Calculated properties

Cs2Pd2NpS4 in #12 by r2SCAN+rVV10 → sizes of spin moments (with spin-orbit coupling, Np) 2.83 μB, net spin moment (with spin-orbit coupling) 2.73 μB per formula unit